Simulation summary

compound; symmetry; functional; result
La2C2Se; No. 15; DFT-r2SCAN; "mean Bader atomic volume of lanthanum 22.1 Å^3; mean Bader atomic volume of carbon 15.5 Å^3; mean Bader atomic volume of selenium 34.5 Å^3"
Mn2WSi; Fm-3m; DFT-r2SCAN; "mean Bader atomic volume of manganese 10.5 Å^3; mean Bader atomic volume of tungsten 14.0 Å^3; mean Bader atomic volume of silicon 12.4 Å^3"
C13H21ClO4; No. 2; r2SCAN+rVV10; "mean Bader atomic volume of carbon 7.6 Å^3; mean Bader atomic volume of hydrogen 6.1 Å^3; mean Bader atomic volume of oxygen 15.9 Å^3; mean Bader atomic volume of chlorine 31.2 Å^3"
PaSrNa2F8; No. 119; DFT-r2SCAN; "mean Bader atomic volume of sodium 8.5 Å^3; mean Bader atomic volume of strontium 15.9 Å^3; mean Bader atomic volume of protactinium 16.6 Å^3; mean Bader atomic volume of fluorine 15.5 Å^3"
BiMgTiO5; P21/c; DFT-r2SCAN; "mean Bader atomic volume of bismuth 17.3 Å^3; mean Bader atomic volume of magnesium 4.8 Å^3; mean Bader atomic volume of titanium 8.0 Å^3; mean Bader atomic volume of oxygen 16.1 Å^3"
Fe6OF11; No. 1; r2SCAN+U; "mean Bader atomic volume of iron 9.4 Å^3; mean Bader atomic volume of oxygen 14.3 Å^3; mean Bader atomic volume of fluorine 13.2 Å^3"
Ni2GeSe4; Pnma; DFT-r2SCAN; "mean Bader atomic volume of nickel 11.8 Å^3; mean Bader atomic volume of germanium 15.6 Å^3; mean Bader atomic volume of selenium 25.8 Å^3"
CaFe3N3; P21/m; DFT-r2SCAN; "mean Bader atomic volume of calcium 11.5 Å^3; mean Bader atomic volume of iron 10.4 Å^3; mean Bader atomic volume of nitrogen 13.0 Å^3"
InZn5Sr6; No. 65; DFT-r2SCAN; "mean Bader atomic volume of strontium 22.1 Å^3; mean Bader atomic volume of zinc 36.9 Å^3; mean Bader atomic volume of indium 44.4 Å^3"
Th2SrSe5; No. 14; r2SCAN+rVV10; "mean Bader atomic volume of strontium 19.6 Å^3; mean Bader atomic volume of thorium 21.3 Å^3; mean Bader atomic volume of selenium 31.0 Å^3"
C15H11N3O6; No. 2; r2SCAN+rVV10; "mean Bader atomic volume of carbon 9.6 Å^3; mean Bader atomic volume of hydrogen 4.7 Å^3; mean Bader atomic volume of oxygen 16.8 Å^3; mean Bader atomic volume of nitrogen 11.5 Å^3"
Ga2Au5Ba; No. 71; DFT-r2SCAN; "mean Bader atomic volume of barium 25.3 Å^3; mean Bader atomic volume of gold 23.2 Å^3; mean Bader atomic volume of gallium 14.4 Å^3"
Ca3Sr4; No. 71; DFT-r2SCAN; "mean Bader atomic volume of strontium 39.7 Å^3; mean Bader atomic volume of calcium 63.8 Å^3"
cubic perovskite ZrPbO3; -; DFT-r2SCAN; "mean Bader atomic volume of lead 21.3 Å^3; mean Bader atomic volume of zirconium 9.6 Å^3; mean Bader atomic volume of oxygen 13.7 Å^3"
HfZrTiNi4As4; Pm; DFT-r2SCAN; "mean Bader atomic volume of hafnium 13.3 Å^3; mean Bader atomic volume of zirconium 13.5 Å^3; mean Bader atomic volume of titanium 10.5 Å^3; mean Bader atomic volume of nickel 12.9 Å^3; mean Bader atomic volume of arsenic 20.5 Å^3"
UBaK2F8; No. 119; r2SCAN+U; "mean Bader atomic volume of potassium 18.8 Å^3; mean Bader atomic volume of barium 24.2 Å^3; mean Bader atomic volume of uranium 16.4 Å^3; mean Bader atomic volume of fluorine 15.8 Å^3"